{"formula": "parallel bilayer of H-MoTe2 midway between AbA BcB and AbA CaC stacking", "case": "1 GPa out-of-plane compression, bottom-to-top site notation, anions capitalized", "xc": "r2SCAN+rVV10", "remark": "not checked against measurements", "energy (enthalpy) relative to AbA BcB stacking [meV per unit cell]": 27.20, "interlayer spacing between the facing atomic planes [Å]": 3.541}